Computed values

Within DFT (r2SCAN), a pair made of a Cl atom occupying a S lattice site and a Ti atom occupying a Mo lattice site in 2H-molybdenum disulphide (space group #194) (2H polytype, experimental lattice constants, charge state -1) (remark: such values missed their lab check, which had only other elements) is found to have an initial-state S 2p core-level binding energy shift relative to the pristine crystal, averaged over 2 atoms at 2.5 Å from the defect center (lower value of 2 inequivalent site types at that distance) of -0.93 eV, an initial-state ΔE_B(S 2p) w.r.t. perfect crystal (one atom at r = 2.5 Å from defect center, higher-valued of 2 site types at this r) of -0.86 eV, a Mo 3d ΔBE (initial state, defective minus perfect crystal, 2-atom average at 2.6 Å from the defect center) of -0.35 eV, an initial-state S 2p core-level binding energy shift relative to the pristine crystal, averaged over 2 atoms at 3.4 Å from the defect center (lower value of 2 inequivalent site types at that distance) of -0.92 eV, an initial-state S 2p core-level binding energy shift relative to the pristine crystal, averaged over 2 atoms at 3.4 Å from the defect center (higher value of 2 inequivalent site types at that distance) of -0.34 eV and a Mo 3d ΔBE (initial state, defective minus perfect crystal, 2-atom average at 3.4 Å from the defect center) of -0.54 eV.